{"compound": "fluorinated wurtzite ZnO(10-10), with 11.9 F per nm²", "system": "band of the symmetric Zn-F stretch of F bonded to two Zn (mixed with the skeletal bend at Zn bonded to two F and two O; 4 modes per cell), 1.3 nm² cell", "method": "r²SCAN+rVV10", "remark": "such values missed their lab check in r2SCAN+rVV10", "harmonic wavenumber of the band's lowest mode [cm-1]": 407, "harmonic wavenumber of the band's highest mode [cm-1]": 439}
{"compound": "the gas-phase ion-pair formation e⁻ + SbCl2 → SbCl⁺ + Cl⁻ + e⁻", "method": "ωB97M-V//ωB97X-D3(BJ)", "remark": "not checked against measurements", "thermochemical threshold energy at 0 K [eV]": 7.99}
{"compound": "SeZn", "space_group": "F-43m", "system": "interstitial He at the coherent twin boundary on (111), rotation twin, q = 0", "method": "PBEsol on r²SCAN geometries", "remark": "not checked against measurements", "segregation energy (on the lowest site in the fault, negative if bound) [eV]": -0.143}
{"compound": "rearranged form of bare monoclinic HfO2(001), after replacing 5.7 O per nm² by 2 Cl each", "system": "reaction O(surface) + Cl2(g) → 2 Cl(surface) + 1/2 O2(g), 1.05 nm² cell", "method": "rev-vdW-DF2//r²SCAN+rVV10", "remark": "not checked against measurements; a rebuilt layer, which a real surface needn't reach", "mean reaction energy (from zero up to this coverage) [eV]": -0.51}
{"compound": "the reaction CHCHCHCHCHCO* + O* → CCHCHCHCHCO* + OH* on Rh(111)", "method": "harmonic transition-state theory on rev-vdW-DF2", "remark": "this method missed its lab check on barriers", "log10 of the forward rate constant in s⁻¹ (200 °C, per site at unit coverages)": 0.1, "log10 of the forward rate constant in s⁻¹ (300 °C, per site at unit coverages)": 2.4, "log10 of the forward rate constant in s⁻¹ (400 °C, per site at unit coverages)": 4.1, "log10 of the backward rate constant in s⁻¹ (300 °C, per site at unit coverages)": 2.6}
{"compound": "Pca2₁ Hf0.5Zr0.5O2 with Al on 12.5% and W on 6.25% of the cation sites", "system": "mechanically free, single Hf13Zr13Al4W2O64 SQS, monodomain, long axis as 1, polarization as 3, sign of P taken from the fluorite reference", "method": "DFT (LDA)", "remark": "not checked against measurements", "elastic constant C44 [GPa]": 75, "elastic constant C55 [GPa]": 67, "elastic constant C66 [GPa]": 113}
{"compound": "model SiOCH: methylated a-SiO2, 2.8 Si-CH3 nm⁻², 1.4 OH nm⁻²", "system": "reaction Ru(tmm)(CO)3 → Ru(tmm)(CO)2* + CO (Ru(tmm)(CO)3 = tricarbonyl(trimethylenemethane)ruthenium) at a full inhibitor layer of tris(dimethylamino)(methyl)silane (bound by SiMe(NMe2)3 + H* → SiC5H15N2* + C2H7N; 0.7 per nm²), 1.45 nm² surface unit cell, gas-phase pressure of 10 Pa", "method": "transition-state theory on optB88-vdW//r²SCAN+rVV10", "remark": "not checked against measurements; one patch of a glass that a learned potential made; the slab may have a lower form; with estimated vibrations", "Arrhenius activation energy of the reaction from the adsorbed state (250 °C) [eV]": 1.87, "log10 of the rate constant of the reaction from the adsorbed state in s⁻¹ (250 °C)": -4.9, "log10 of the reverse rate constant in s⁻¹ (250 °C)": 10.2, "Arrhenius activation energy of desorption of the gaseous product (250 °C) [eV]": 0.31, "log10 of the rate constant of desorption of the gaseous product in s⁻¹ (250 °C)": 11.0, "log10 of the reaction probability per collision (250 °C)": -16.2}
{"compound": "SiF4 on the 2×1 reconstructed Si(100) surface terminated by one F per dimer atom", "system": "molecular adsorption, coverage 0.85 nm⁻²", "method": "r²SCAN+rVV10", "remark": "not checked against measurements", "adsorption energy (negative if bound) [eV]": -0.42}
{"compound": "HfN", "space_group": "Fm-3m", "system": "(001)[110] shear loading, all other σ_ij = 0", "method": "RPBE", "true shear stress (at 21% shear strain) [GPa]": 24.3, "true shear stress (at 24.5% shear strain) [GPa]": 26.3, "true shear stress (at 28% shear strain) [GPa]": 26.7, "true shear stress (at 29.8% shear strain) [GPa]": 26.2, "true shear stress (at 31.5% shear strain) [GPa]": 24.4}
{"compound": "gas-phase reaction Cu(OMe) → Cu + OMe", "method": "a collision-limit estimate on ωB97M(2)//PBE0-D3(BJ)", "remark": "not checked against measurements", "log10 of an upper bound on the high-pressure rate constant in s⁻¹ (200 °C)": -12.0, "log10 of an upper bound on the high-pressure rate constant in s⁻¹ (300 °C)": -7.2, "log10 of an upper bound on the high-pressure rate constant in s⁻¹ (400 °C)": -3.8}
{"compound": "wurtzite Al0.75Sc0.25N with Y on 16.7% of the cation sites", "system": "(0001) film at +2% biaxial strain, one quasi-random Al28Sc12Y8N48 cell", "method": "r²SCAN+rVV10", "effective coordination number of N": 3.6, "mean bond length of N [Å]": 1.989}
{"compound": "Cu", "space_group": "Fm-3m", "system": "free-standing 4.95 nm thick (111) film, 24-atomic-layer-thick film", "method": "DFT (r2SCAN)", "remark": "this method missed its lab check on elements' work functions", "work function [eV]": 4.83}
{"compound": "Pb2Y", "space_group": "Cmcm", "system": "after r2SCAN structural relaxation, unit cell with c < a < b", "method": "DFT-PBEsol", "product ρλ of resistivity and mean free path (constant mean free path, along a) [×10⁻¹⁶ Ω m²]": 17.3, "product ρλ of resistivity and mean free path (constant mean free path, along b) [×10⁻¹⁶ Ω m²]": 19.2, "product ρλ of resistivity and mean free path (constant mean free path, along c) [×10⁻¹⁶ Ω m²]": 11.4, "product ρλ of resistivity and mean free path (constant mean free path, from the conductivity's mean over directions) [×10⁻¹⁶ Ω m²]": 15.2}
{"compound": "N dangling bond (backed by two Si) with Se in place of the N near the interface of nitrided SiO2 on Si(001)", "system": "in the amorphous SiO2, 2.0 Å away from interface 2", "method": "HISS", "remark": "one site in one model; not checked against measurements", "passivation reaction energy (negative if exothermic) exchanging atoms with trigonal Se and N2 molecules (Fermi level at mid-gap of Si) [eV]": -0.10}
{"compound": "gaseous NbI5", "system": "10 Pa in a N2 background of 100 Pa", "method": "r²SCAN-D4//PBE0-D3(BJ)", "remark": "not checked against measurements", "log10 of the equilibrium fraction of formula units that are monomers (100 °C)": 0.0, "log10 of the equilibrium fraction of formula units that are monomers (200 °C)": 0.0, "log10 of the equilibrium fraction of formula units that are monomers (300 °C)": 0.0, "log10 of the equilibrium fraction of formula units that are monomers (400 °C)": 0.0}
{"compound": "electron-impact dissociative attachment of ZrCl2Br2 gas forming ZrClBr2 and Cl⁻", "method": "B2GP-PLYP-D3(BJ)//ωB97X-D3(BJ)", "remark": "not checked against measurements", "thermochemical threshold energy at 0 K [eV]": 1.43}
{"compound": "Pca2₁ HfO2 with Al on 3.12% and V on 3.12% of the cation sites", "system": "stress-free, Hf30AlVO64 SQS supercell, one configuration", "method": "DFT (LDA)", "remark": "not checked against measurements", "mean optical permittivity": 5.30}
{"compound": "a free-standing (011) film of 8 cation layers cut from monoclinic (P21/c) ZrO2", "system": "with 2 × (O replaced by 2 F) on each face per 38 Å² cell", "method": "LDA on r²SCAN+rVV10 geometries", "remark": "not checked against measurements", "surface energy (mean of both faces, relative to the crystal and free HF and H2O at 0 K) [J/m2]": -0.4, "energy relative to the bulk monoclinic (P21/c) phase and free HF and H2O at 0 K [meV per cation]": -127.4, "energy change from the bare film (per O replaced by 2 F, taking up HF and giving off H2O, negative if favorable) [eV]": -2.509, "magnitude of the difference between its faces' vacuum levels [eV]": 0.01}
{"compound": "Si-terminated NiSi2(111): SiI2OC(CH3)(CHC(CH3)(O))* -> SiIOC(CH3)(CHC(CH3)(O))* + I*", "method": "optB88-vdW//rev-vdW-DF2", "remark": "the same calculation in rev-vdW-DF2 missed its lab check", "activation barrier from the adsorbed reactant [eV]": 0.55}
{"compound": "monoclinic (P21/c) HfO2 with Gd on 6.25% of the cation sites and compensating vacancies on 1.56% of the O sites", "system": "clamped to the polar phase's (001) plane at +3% biaxial strain, in its own lowest orientation, one quasi-random Hf30Gd2O63 cell", "method": "r²SCAN+rVV10", "mean Bader charge of Gd [e]": 2.20, "mean Bader charge of Hf [e]": 2.72, "mean Bader charge of O [e]": -1.36}
{"compound": "dissociation of CH3C(C)(CH2)NH2* into CH3C(CH2)NH2* and C* on Mo/N-terminated β-Mo2N(001)", "method": "r²SCAN+rVV10//rev-vdW-DF2", "remark": "the same calculation in rev-vdW-DF2 missed its lab check", "activation barrier from the adsorbed reactant [eV]": 0.81}
{"compound": "C-substituted InP (F-43m, 3.7% C occupancy on the P site, 7.3×10²⁰ cm⁻³)", "system": "periodic doping, neutral charge state, lattice vectors held at pristine r2SCAN+rVV10 values, SOC off", "method": "TASK on r²SCAN geometries", "remark": "not checked against measurements", "Fermi level below the valence band edge (undoped host with as many holes in jellium) [eV]": 0.204}
{"compound": "Al2Ti", "space_group": "Cmmm", "system": "stoichiometric crystal, with the a axis shorter than b", "method": "RPBE + transition-state theory with r²SCAN vibrations", "remark": "the same calculation in r2SCAN missed its lab check on diffusion in compounds; a lower path may exist", "Arrhenius activation energy at 300 °C of the net-transport (not tracer) diffusivity of Al (along c) [eV]": 2.57, "log10 of the net-transport (not tracer) diffusivity of Al in cm²/s at 100 °C (along c)": -36.2, "log10 of the net-transport (not tracer) diffusivity of Al in cm²/s at 300 °C (along c)": -24.1, "log10 of the net-transport (not tracer) diffusivity of Al in cm²/s at 400 °C (along c)": -20.7}
{"compound": "an extra Bi atom in amorphous Ti42C17N41", "system": "relaxed from the largest voids, mean over sites", "method": "DFT (r2SCAN)", "remark": "a learned potential made the glass", "Bader charge of Bi (at the easiest hop's saddle) [e]": 0.39, "Bader volume of Bi (at the easiest hop's saddle) [Å³]": 27.1, "magnetic moment of Bi (at the easiest hop's saddle) [μB]": 0.0, "distance from Bi to its nearest atom (at the easiest hop's saddle) [Å]": 2.36}
{"compound": "CaPd5", "space_group": "P6/mmm", "system": "(0001) top surface, current along [11-20], single crystal with fully diffuse surfaces", "method": "r²SCAN + a Boltzmann size-effect model", "remark": "not checked against measurements; its bulk resistivity comes from a calculation that missed its lab check", "thin-film resistivity at 295 K (5 nm thick) [μΩ cm]": 27.2, "thin-film resistivity at 295 K (10 nm thick) [μΩ cm]": 24.7, "thin-film resistivity at 295 K (20 nm thick) [μΩ cm]": 23.3}
{"compound": "MgO", "space_group": "Fm-3m", "system": "N on O's site, neutral, 1 unpaired electron", "method": "DFT-PBEsol", "remark": "sensitive to a small gap between the defect's levels", "stretching force constant between N and Mg (the 4 nearest Mg) [eV/Å²]": 3.2, "stretching force constant between N and Mg (the 5th to 6th nearest Mg) [eV/Å²]": 2.7}
{"compound": "β-Ga2O3", "system": "Li substituting for Ga (LiGa), lowest-energy configuration for each charge state", "method": "DFT (r2SCAN)", "remark": "the supercell may bias an open shell's anisotropy; not checked against measurements", "lowest principal value of the elastic dipole (positive if it expands the crystal) (charge -1, Fermi level at the valence band top) [eV]": -0.2, "middle principal value of the elastic dipole (positive if it expands the crystal) (charge -1, Fermi level at the valence band top) [eV]": 0.2, "highest principal value of the elastic dipole (positive if it expands the crystal) (charge -1, Fermi level at the valence band top) [eV]": 3.2}
{"compound": "WSi2", "space_group": "I4/mmm", "system": "(112) surface, outer planes as cut: Si/W/Si/Si at depths of 0.0/0.7/1.3/2.0 Å, axes: 3.2 × 3.2 × 7.9 Å", "method": "RPBE//rev-vdW-DF2", "remark": "not checked against measurements", "surface energy [J/m2]": 2.2}
{"compound": "amorphous SiOCN containing 11 atomic percent hydrogen (modeled as Si40O40N18C10H14)", "system": "one CH4 molecule, at one cell's bottleneck, in a ring of 11 Si, 2 C, 2 N and 7 O atoms, centred 2.29 Å from the nearest atom of the undisturbed glass, closest contact H to H 1.88 Å, at the transition state", "method": "r²SCAN+rVV10", "remark": "the glass is a bond-switching model", "Bader charge of the molecule [e]": 0.02, "longest bond length in the molecule [Å]": 1.091, "largest displacement of an atom of the glass [Å]": 0.22, "strain energy of the glass [eV]": 0.13}
{"compound": "amorphous InGaZnO4 (cooled at 3 K/ps)", "system": "O atom (bonded to 3 In at 2.07 to 2.18 Å), defect-free, quenched sample 2", "method": "DFT (r2SCAN)", "remark": "such values missed their lab check; a learned potential made the glass", "quadrupole coupling C_Q of ¹⁷O [MHz]": 5.25, "field-gradient asymmetry η": 0.51}
{"compound": "uncovered (110) face of tungsten", "system": "Cl atom (bonded to 3 W of the surface; one of 2 alike) of reacted BCl3 (split into BCl (on W) and 2 × Cl (on W)), θ = 0.88 nm⁻²", "method": "PBEsol ΔSCF on r²SCAN+rVV10 geometries", "remark": "not checked against measurements; other products may be lower", "core-level Cl 2p3/2 binding-energy shift (relative to Cl bonded to B in gaseous BCl3, after adding the adsorbate-free surface's work function) [eV]": -2.30}
{"compound": "amorphous In-Zn-O (In:Zn = 1:1) containing one interstitial O2 molecule", "system": "at a site beside a void where it rests at charge 0 as a triplet O2 molecule, with O bonded to Zn at 2.39 Å, and O bonded to Zn at 2.46 Å, Fermi level at the conduction band minimum, against O2 gas", "method": "DD-PBE0", "remark": "a learned potential made the glass; not checked against measurements, and a related check on crystals missed; without dispersion; one site in one model; includes a lasting rearrangement of the glass", "formation energy (charge -2) [eV]": -0.04}